{"formula": "Fe3Ga", "sg": "Pm-3n", "xc": "r2SCAN+rVV10", "net magnetization [μB per atom]": 1.86}
{"formula": "LaY2Ni4Zn2", "sg": "C2/m", "xc": "r2SCAN meta-GGA", "ΔHf [eV/atom]": -0.42}